Simulation summary

Q: What does rev-vdW-DF2 give for the elementary step CH<sub>3</sub>CH<sub>2</sub>I* ⟶ CH<sub>2</sub>CH<sub>2</sub>I* + H* on a Ru(0001) surface precovered with 2,4-dimethylpentadienyl (C7H11) at 1.3 nm⁻² (1.59 nm² cell, dmpd: 2,4-dimethylpentadienyl) (remark: this method missed its lab check on clean surfaces' barriers; the saddle is mainly another motion than the bond's breaking; a reactant or product has no intact minimum; further bonds break past the saddle)?
A: The barrier height from the adsorbed reactant to the transition state is 0.17 eV.

Task: estimate the r²SCAN result for a defect pair of a Be-for-B substitution and a Mg-for-B substitution in zinc-blende boron nitride (charge-state-specific ground-state geometry) (remark: not checked against measurements).
Answer: relaxation volume in charge state 0 12.4 Å3, minimum dE_f/dε over defect orientations for biaxial tensile strain in the (001) plane, charge state 0 -513 meV/%, upper bound over defect orientations of the formation energy change per unit tensile biaxial strain in the (001) plane, defect charge 0 -399 meV/%, strain derivative of the defect formation energy for uniaxial stress along [110] (tensile strain positive), charge state 0, minimum over defect orientations -264 meV/% and highest slope of formation energy vs. tensile strain among defect orientations, uniaxial stress along [110], charge 0 -172 meV/%

Q: What does G0W0@ωB97X-D3(BJ)//ωB97X-D3(BJ) give for gaseous W(CO)5(thf) (name: pentacarbonyl(tetrahydrofuran)tungsten) (remark: not checked against measurements)?
A: The electron binding energy of occupied level 13, numbered downward from the highest with degenerate levels taken together is 15.4 eV, the electron binding energy of occupied level 14, numbered downward from the highest with degenerate levels taken together is 15.9 eV, the electron binding energy of occupied level 15, numbered downward from the highest with degenerate levels taken together is 15.9 eV, the electron binding energy of occupied level 16, numbered downward from the highest with degenerate levels taken together is 16.1 eV, the electron binding energy of occupied level 17, numbered downward from the highest with degenerate levels taken together is 17.5 eV and the electron binding energy of occupied level 18, numbered downward from the highest with degenerate levels taken together is 18.0 eV.

Task: estimate the binary-encounter-Bethe (BEB) theory on G0W0 levels//ωB97X-D3(BJ) result for gaseous MgH2 (name: magnesium dihydride) (remark: not checked against measurements).
Answer: Maxwell-averaged electron ionisation rate coefficient ⟨σv⟩ at T<sub>e</sub> = 2 eV 2.8e-16 m³/s, Maxwell-averaged electron ionisation rate coefficient ⟨σv⟩ at T<sub>e</sub> = 3 eV 2e-15 m³/s, Maxwell-averaged electron ionisation rate coefficient ⟨σv⟩ at T<sub>e</sub> = 5 eV 1.1e-14 m³/s and Maxwell-averaged electron ionisation rate coefficient ⟨σv⟩ at T<sub>e</sub> = 10 eV 4.4e-14 m³/s

Task: estimate the DD-r²SCAN result for W on Hf's site next to interstitial H in HfZrO4 (Pc) (net spin 0 μB at charge +3 and 1 μB at charge +2) (remark: the pair isn't bound at some charges; such values missed their lab check).
Answer: E<sub>em</sub> for electron capture at q = +3 (vertical, if radiative) 2.12 eV and vertical photoionization energy for electron emission from charge state +2 4.17 eV

Task: estimate the binary-encounter-Bethe (BEB) theory on G0W0 levels//ωB97X-D3(BJ) result for gaseous YCl2(NEtMe) (name: dichloro(ethylmethylamido)yttrium) (remark: not checked against measurements).
Answer: electron-impact total ionization cross section (TICS) at 70 eV 22.9 Å², electron-impact total ionization cross section (TICS) at 100 eV 22.1 Å², electron-impact total ionization cross section (TICS) at 200 eV 17.2 Å², electron-impact total ionization cross section (TICS) at 500 eV 9.93 Å² and electron-impact total ionization cross section (TICS) at 1000 eV 5.98 Å²

Task: estimate the ωB97M-V/C-PCM//B3LYP-D4 result for the reaction HF + SiF<sub>3</sub>(NHSiF<sub>3</sub>) → SiF<sub>4</sub> + SiF<sub>3</sub>(NH<sub>2</sub>) in aqueous solution (undissociated species, c = 1 mol/L, pure H2O as implicit solvent only) (remark: checked against only a few measurements).
Answer: ΔG<sub>rxn</sub> at 25 °C -66.3 kJ mol⁻¹

Q: What does r²SCAN molecular dynamics give for a primary knock-on molybdenum atom in molybdenum disulfide (2H polytype, bonded to 6 S, 150-atom cell at 0 K, r2SCAN+rVV10 lattice, recoil about 3° off [10-10] and 65° from a bonded neighbour, impact parameter 1.4 Å to the Mo atom 2.8 Å ahead, single trajectory at 51.4 eV recoil energy)?
A: The time of maximum potential energy is 98.5 fs, the recoil atom displacement at peak potential energy is 4.00 angstrom, the shortest Mo-Mo interatomic distance in the supercell during the trajectory is 1.81 angstrom, the minimum Mo–S distance reached in the cell is 1.85 angstrom and the shortest S-S interatomic distance in the supercell during the trajectory is 1.74 angstrom.